Simulation summary

Formula; Case; Method; Remark; Result
4H-SiC(0001), with one OH on each top Si atom; reaction O-H* + WF6 → O-WF5* + HF (first ligand exchange), 0.98 nm² cell; rev-vdW-DF2//r²SCAN+rVV10; "not checked against measurements; on the hexagonally stacked one of this polytype's two terraces"; "energy change on going from the separated reactants to the separated products 0.23 eV; E(adsorbed products) − E(separated reactants), before desorption 0.01 eV; energy cost of desorbing the gaseous product from the surface 0.22 eV"
reaction of adsorbed cyclo[C(CH2)CHCHCHCH] with adsorbed O to adsorbed cyclo[C(CH)CHCHCHCH] and OH on Ir(100); -; rev-vdW-DF2; not checked against measurements; ΔE_rxn (species adsorbed separately) 0.08 eV